DFT (r2SCAN) predicts that Sc4In2O9 [P-3c1] has a κ_ph,a (300 K, r2SCAN BTE) of 9.47 W/(m K), a κ_L along b at 300 K (r2SCAN, phonon BTE) of 9.47 W/(m K), a lattice thermal conductivity κ_L in the c direction at 300 K from the phonon BTE with the r2SCAN functional of 10.00 W/(m K), a mean free path above which phonons carry half of the heat at 300 K (Boltzmann transport, r²SCAN) of 93.7 nm, a Tr(κ_L)/3 of the isotopically pure material at 300 K (BTE, r2SCAN functional) of 9.70 W/(m K) and a 4ph scattering rate Γ_4ph normalised by the total rate for heat-carrying modes at 300 K (BTE with r2SCAN force constants) of 3.5 %.